DFT results

Formula, Functional, Vacuum level (VL) shift due to the added sheet [eV]
monolayer BiOCl on Cd(10-10), r2SCAN+rVV10, 0.249